First-principles data

With LAK on r2SCAN geometries, we obtain for a Zn atom (bonded to 3 O at 1.87 to 1.91 Å) in amorphous InGaZnO$_4$ (no defects, quench #4) (remark: such values missed their lab check; a learned potential made the glass) a zinc-67 quadrupolar coupling C_Q of 54.4 MHz.